First-principles data

Crystal & Symmetry & Case & Functional & Remark & Result \\
\hline
α-silicon nitride & - & P in an interstitial position & DD-RSH-CAM & a lower state may be missing; this method missed its lab check & (3+/2+) CTL above the VBM 1.43 eV; (3+/2+) CTL below the CBM 5.82 eV; (2+/+) CTL above the VBM 2.49 eV; (2+/+) CTL below the CBM 4.76 eV; (+/0) CTL above the VBM 3.14 eV; (+/0) CTL below the CBM 4.12 eV \\
monoclinic hafnia & - & substitutional Sc on the Hf site & HSE06 & less sure for a partly filled d or f shell; a charge may not be stable; the host's gap may be too narrow; not checked against measurements & (2+/+) CTL above the VBM 0.28 eV; (2+/+) CTL below the CBM 5.40 eV \\
zinc-blende silicon carbide & - & substitutional Mo on the C site & G0W0@r²SCAN + r²SCAN relaxation energies & less sure for a partly filled d or f shell; not converged with the cell's size; not checked against measurements & (2+/+) CTL above the VBM 1.31 eV \\
ZrO2 & Pca21 & As on O's site, on the 4a site with 3 Zr + 1 O neighbours at a mean 2.23 Å & HSE06 & the host's gap may be too narrow; not checked against measurements & (3+/+) CTL above the VBM 2.67 eV; (3+/+) CTL below the CBM 2.85 eV; (+/-) CTL above the VBM 3.28 eV; (+/-) CTL below the CBM 2.25 eV \\